Calculated properties

compound	case	theory	Bader atomic charge of La [e]	total Bader charge on the ligands [e]	outward shift of the La atom [Å]	length of the shortest bond between La and a surface atom [Å]	N_b(La–surface), remaining
(0001) surface of LaF₃	top La atom (originally bonded to 9 F) carrying 2 I (the surface has 2 F fewer), surface area of 1.33 nm² per cell	r²SCAN+rVV10	2.31	-1.34	0.02	2.40	8